With r²SCAN, we obtain for Al4Mo6Nb5Ta in C2 (ε_biax = -2.4% in the (001) plane) a longest distance from Ta to its first shell of neighbours of 3.072 Å and a strain normal to the (001) plane of 1.596 %. Calculations on AlIrCoTi in P4mm with vdW-DF-cx yield a magnetic moment of 0.10 μB per atom.